We ran r²SCAN with HSE06 band edges on Ge_P in γ-manganese tetraphosphide (4a site at x = 0.03, y = 0.42, z = 0.76, growth conditions giving the lowest defect formation energy) (remark: further charges may be stable) and found that its E_f(q = 0, EF = E_VBM) is 1.48 eV and its E_f(q = -1, EF = E_VBM) is 1.54 eV.
When a (101)-oriented copper molybdate-III surface (top layer O, then O) is calculated with r2SCAN meta-GGA, the site-projected magnetic moment of the outermost Cu atoms is 0.61 μ_B.
When the (N_O–Li_Zn) defect complex in IGZO in P2/m, #10 (modeled as an ordered alloy) is calculated with HSE06 hybrid DFT (remark: the host may rearrange around Li_Zn–N_O(+6); Li_Zn–N_O(+6) may not be converged; N_O(+5) may not be converged), the complex binding energy (positive = bound) for Li_Zn⁺¹ + N_O⁺⁵ ⇌ (Li_Zn-N_O)⁺⁶ is 1.23 eV.
We ran r2SCAN meta-GGA on the (110) surface of SrRh2 in Fd-3m (ending in half a plane of Rh over SrRh) and found that its γ_surf is 1.42 J m⁻².
When Al_Ge in ZnInGeAs3 in Cm, #8 is calculated with r²SCAN+rVV10 with HSE06 band edges, the (-1/0) level relative to the valence band maximum is 0.05 eV and the (-1/0) level's depth below the conduction band minimum is 0.26 eV.
When As on Al's site in alpha-Al2O3 in R-3c is calculated with r²SCAN with HSE06 band edges, the zero-phonon line (ZPL) for electron capture at q = +2 is 4.27 eV, the lattice relaxation energy for electron capture by the +2 charge state is 2.06 eV, the average phonon energy ⟨ħω⟩ for electron trapping at a defect of charge +2 is 91 meV, the lower bound on the Huang–Rhys factor S for electron capture in charge state +2 is 22.5, the classical barrier height Eb for radiationless electron capture at defect charge +2 is 0.59 eV and the PL peak position for radiative electron capture by the +2 charge state is 2.21 eV.
We ran r2SCAN meta-GGA on a (10-10)-oriented hcp dysprosium surface (top layer Dy, then Dy) and found that its surface relaxation Δz of the outer Dy atoms (relative to the slab center, outward positive) is -0.08 Å.
When a (10-1)-oriented Sn2TeSe6 surface in C2/m, #12 (top layer half a layer of Se, then half a layer of Se, Sn, Se and Sn, from the bulk band edges) is calculated with HSE06 hybrid DFT, the EA is 5.38 eV.